## MnTe (manganese(II) telluride) [P3̄m1], neutral vacant tellurium site (Va_Te), simulation box of 36 atoms
PBEsol results
average outward movement of the atoms coordinating the defect site: -0.630 Å
largest displacement of a host atom: 1.708 Å

## YNbO₄ (yttrium orthoniobate) [P2/c]
PBE results
hole conductivity effective mass (directional harmonic mean): 1.795 m_e

## Y2CdZrO6 [P21/c]
MACE-MPA-0 (machine-learned potential) results
atomic volume: 14 Å³/atom

## full-Heusler AlNi₂Mn, (110) surface plane, 4.0-Å-thick slab
PBEsol results
surface energy γ: 2.0 J/m^2

## B20 iron monosilicide, (001) surface plane, 11.1-Å-thick slab
r2SCAN+rVV10 results
remark: doubtful
work function Φ: 4.7 eV

## Co₃Hf₃Ge₂Si [P6̄]
PBEsol results
density of states within about 0.4 eV of the Fermi energy: 0.631 states/eV per atom
spin polarization P close to the Fermi level: 1.52 %

## WTaS₃Se [P3m1], neutral antisite tungsten on the tantalum sublattice (W_Ta), simulation box of 24 atoms
PBE+D3(BJ) results
remark: doubtful
density of states within about 0.4 eV of the Fermi energy: 0.286 states/eV per atom

## Ag₂KAsO₄ [I4̄2m], (100) surface plane, 11.8-Å-thick slab
PBEsol results
valence band maximum below the vacuum level: 5.2 eV